{"formula": "rock-salt manganese mononitride", "xc": "r2SCAN meta-GGA", "volume [Å³ per atom]": 9.2}